Calculated properties

| Formula | Symmetry | Theory | Onset of strong absorption (10 per μm) [eV] | Reflectance at 589 nm [%] | Refractive index at 589 nm |
|---|---|---|---|---|---|
| cubic LiHfPtGa | No. 216 | DFT-r2SCAN | 2.287 | 46.35 | 5.266 |